formula & symmetry & system & functional & ground-state partial charge on aluminum from Bader analysis [e] & defect-induced change in the Bader charge on aluminum [e] \\
\hline
α-Al₂O₃ & R3̄c, no. 167 & Cl_O-Si_Al complex, charge 0, atom: Al with 5 O at 1.80 to 2.08 Å and 1 Cl at 2.12 Å, 2.1 Å from the defect & r2SCAN meta-GGA & 2.49 & -0.02 \\